First-principles data

Crystal  Symmetry  System  Theory  Remark  Result
Ga4SbAs3  P3m1  neutral Ga vacancy (site 4 of 4), 32-atom cell  r²SCAN+rVV10  doubtful  net magnetic moment of the simulation cell (spin only) 0.038 μB; highest spin moment of any atom 0.006 μB
ZrSnGeSi3N8  R3m  neutral vacancy on the nitrogen sublattice (next to 1 Ge, 2 Si and 1 Zr), 28-atom cell  DFT-r2SCAN  -  net magnetic moment of the simulation cell (spin only) 0.999 μB; highest spin moment of any atom 0.228 μB
wurtzite AlN  P63mc  neutral N interstitial, 36-atom cell  DFT-PBEsol  -  net magnetic moment of the simulation cell (spin only) 1 μB; highest spin moment of any atom 0.275 μB
WMo3S2Se6  Cm  substitutional bismuth on the molybdenum site (site 1 of 3), 1 in 6  DFT-HSE06  doubtful  net magnetic moment of the simulation cell (spin only) 1 μB
LaYTa2O8  P2  neutral Ta interstitial, 24-atom cell  DFT (LDA)  doubtful: the moment doesn't fit the electron count, so bands are partly filled on this k-mesh  net magnetic moment of the simulation cell (spin only) 0.768 μB; highest spin moment of any atom 0.147 μB
K2AgAs  Cmcm  Sn substituting for As, 12.5% Sn  DFT-PBEsol  -  net magnetic moment of the simulation cell (spin only) 1 μB; highest spin moment of any atom 0.226 μB
InGaAlP3  Cm  neutral vacancy on the phosphorus sublattice (next to 1 Al, 1 Ga and 2 In), under +1.6% of biaxial strain in the (100) plane (on the ordered crystal's own axes), 36-atom cell  DFT-PBEsol  doubtful  net magnetic moment of the simulation cell (spin only) 0.441 μB; highest spin moment of any atom 0.061 μB
MoWCo4  F-43m  substitutional manganese on the cobalt site, 6.25% Mn  DFT-PBEsol  doubtful  net magnetic moment of the simulation cell (spin only) 8.162 μB
InAl2N3  Cmc2_1  substitutional carbon on the nitrogen site (3-fold site), 5.56% C  RPBE  -  net magnetic moment of the simulation cell (spin only) 1 μB; highest spin moment of any atom 0.520 μB
Al6PAs4Sb  P3m1  neutral vacancy on the arsenic sublattice (site 3 of 4), 48-atom cell  DFT-PBE  doubtful: the moment doesn't fit the electron count, so bands are partly filled on this k-mesh  net magnetic moment of the simulation cell (spin only) 0.529 μB; highest spin moment of any atom 0.024 μB
MgZnSn2O6  R3  neutral vacancy on the tin sublattice (site 1 of 2), 40-atom cell  PBE+D3  -  net magnetic moment of the simulation cell (spin only) 4 μB; highest spin moment of any atom 0.563 μB
CdZnNbVO7  P1  substitutional aluminum on the cadmium site, 1 in 4  DFT-r2SCAN  -  net magnetic moment of the simulation cell (spin only) 1 μB; highest spin moment of any atom 0.682 μB
calcite-type AlBO3  R-3c  P substituting for O, 4.17% P  DFT-r2SCAN  -  net magnetic moment of the simulation cell (spin only) 1 μB; highest spin moment of any atom 0.389 μB
Al6N5P  Cm  neutral vacancy on the aluminum sublattice (site 2 of 6), 36-atom cell  DFT-r2SCAN  -  net magnetic moment of the simulation cell (spin only) 1 μB
cubic perovskite SrTiO3  -  substitutional vanadium on the titanium site, 25% V  PW91+U  -  net magnetic moment of the simulation cell (spin only) 1 μB; highest spin moment of any atom 0.714 μB
MoSSe  P-6m2  substitutional antimony on the molybdenum site (next to 6 S), 1 in 8  vdW-DF-cx  doubtful  net magnetic moment of the simulation cell (spin only) 0.181 μB; highest spin moment of any atom 0.048 μB